Calculated properties

Au5Cu3Sn8 in P3m1 | rev-vdW-DF2 | density of electronic states g(E) within roughly 0.4 eV on either side of the Fermi level 0.346 states/eV per atom
skutterudite BaPt4Ge12, Ag_Pt defect, 1 in 8 | HSE06 | density of electronic states g(E) within roughly 0.4 eV on either side of the Fermi level 0.391 states/eV per atom
Ta3Au in P4/mmm, neutral Ta_Au defect, 32-atom cell | OFR2 | density of electronic states g(E) within roughly 0.4 eV on either side of the Fermi level 0.876 states/eV per atom
Y5Bi4Te in I4/m, neutral Y-on-Bi antisite, 30-atom cell | LDA | density of electronic states g(E) within roughly 0.4 eV on either side of the Fermi level 0.485 states/eV per atom
Mn3Co5 in Pmm2 | LDA | density of electronic states g(E) within roughly 0.4 eV on either side of the Fermi level 1.344 states/eV per atom | spin polarization ratio near the Fermi energy 2.90 % | highest spin moment of any atom 1.293 Bohr magnetons
MgLa2YO in P4/mmm, neutral Y_Mg defect, 40-atom cell | HSE06 | density of electronic states g(E) within roughly 0.4 eV on either side of the Fermi level 0.671 states/eV per atom
SnSi7C2 in Cm, neutral Si vacancy (site 4 of 7), 30-atom cell | PBEsol (remark: doubtful: a missing or small moment may come from starting with too little spin, or none) | density of electronic states g(E) within roughly 0.4 eV on either side of the Fermi level 0.213 states/eV per atom
TiNbN2 in P2/m, neutral Nb vacancy (site 1 of 2), 24-atom cell | PBEsol | density of electronic states g(E) within roughly 0.4 eV on either side of the Fermi level 0.379 states/eV per atom
Y3Ni8Ga in Cm, neutral Ga-on-Y antisite (next to 1 Ga, 12 Ni and 3 Y), 36-atom cell | r2SCAN | density of electronic states g(E) within roughly 0.4 eV on either side of the Fermi level 0.762 states/eV per atom
L10 CoPt, Cr_Pt defect, 12.5% Cr | r2SCAN | density of electronic states g(E) within roughly 0.4 eV on either side of the Fermi level 0.954 states/eV per atom | spin polarization ratio near the Fermi energy -40.97 % | total spin magnetic moment of the cell 21.52 Bohr magnetons | highest spin moment of any atom 2.717 Bohr magnetons
ordered ZrSe0.25S0.75 in I4mm | r2SCAN | density of electronic states g(E) within roughly 0.4 eV on either side of the Fermi level 0.585 states/eV per atom
Ti2AlC MAX phase in P63/mmc, Rh substituting for Ti, 1 in 16 | HSE06 | density of electronic states g(E) within roughly 0.4 eV on either side of the Fermi level 0.342 states/eV per atom